Calculated properties

Q: What does DFT (r2SCAN) give for Y4NiGe8 in No. 25?
A: The Y 4d contribution to N(E_F) in states per eV per Y atom is 0.36, the Ni 3d contribution to N(E_F) in states per eV per Ni atom is 0.35, the Ge 4s contribution to N(E_F) in states per eV per Ge atom is 0.024 and the Ge 4p contribution to N(E_F) in states per eV per Ge atom is 0.23.

Q: What does DFT (r2SCAN) give for SrPd3In2 in No. 194?
A: The Sr 4d contribution to N(E_F) in states per eV per Sr atom is 0.41, the Pd 4d contribution to N(E_F) in states per eV per Pd atom is 0.22, the In 5s contribution to N(E_F) in states per eV per In atom is 0.080 and the In 5p contribution to N(E_F) in states per eV per In atom is 0.51.

Q: What does DFT (r2SCAN) give for FeRu4Ir4 in No. 139?
A: The Fe 3d contribution to N(E_F) in states per eV per Fe atom is 0.90, the Ru 4d contribution to N(E_F) in states per eV per Ru atom is 1.01 and the Ir 5d contribution to N(E_F) in states per eV per Ir atom is 0.81.

Task: estimate the DFT (r2SCAN) result for Sc4O in No. 221.
Answer: Sc 3d contribution to N(E_F) in states per eV per Sc atom 0.68 and O 2p contribution to N(E_F) in states per eV per O atom 0.027

Task: estimate the DFT (r2SCAN) result for CaAuSn2 in No. 63.
Answer: Ca 3d contribution to N(E_F) in states per eV per Ca atom 0.26, Au 5d contribution to N(E_F) in states per eV per Au atom 0.075, Sn 5s contribution to N(E_F) in states per eV per Sn atom 0.053 and Sn 5p contribution to N(E_F) in states per eV per Sn atom 0.29

Q: What does DFT (r2SCAN) give for HoNiGe3 in No. 65?
A: The Ho 5d contribution to N(E_F) in states per eV per Ho atom is 0.41, the Ni 3d contribution to N(E_F) in states per eV per Ni atom is 0.28, the Ge 4s contribution to N(E_F) in states per eV per Ge atom is 0.022 and the Ge 4p contribution to N(E_F) in states per eV per Ge atom is 0.14.

Task: estimate the DFT (r2SCAN) result for Tb2MnGa6 in No. 225.
Answer: Tb 5d contribution to N(E_F) in states per eV per Tb atom 0.35, Mn 3d contribution to N(E_F) in states per eV per Mn atom 0.38, Ga 4s contribution to N(E_F) in states per eV per Ga atom 0.022 and Ga 4p contribution to N(E_F) in states per eV per Ga atom 0.15

Task: estimate the DFT (r2SCAN) result for Au6ZnSn in No. 12.
Answer: Au 5d contribution to N(E_F) in states per eV per Au atom 0.099, Zn 3d contribution to N(E_F) in states per eV per Zn atom 0.009, Sn 5s contribution to N(E_F) in states per eV per Sn atom 0.16 and Sn 5p contribution to N(E_F) in states per eV per Sn atom 0.51